MnGa2Cl8 [Pc] / r2SCAN+U+rVV10 / Js: 0.21 T
monoclinic Br1 Hg3 I1 Te2 [C2/m] / r2SCAN+rVV10 / bulk-to-shear modulus ratio: 2.66 / longitudinal wave velocity: 2.13 km s⁻¹ / speed of sound (transverse waves): 1.06 km s⁻¹ / average sound velocity: 1.19 km s⁻¹ / Debye temperature (ΘD): 111 K / minimum lattice contribution to the thermal conductivity: 0.23 W/m·K